{"formula": "rocksalt NaH", "xc": "GGA-PBEsol", "maximum zone-centre phonon frequency ω_max of the modelled cell [1/cm]": 840.3}
{"formula": "orthorhombic Ga2AlSb3", "sg": "Imm2", "xc": "GGA-PBE", "computed energy band gap [eV]": 0.6}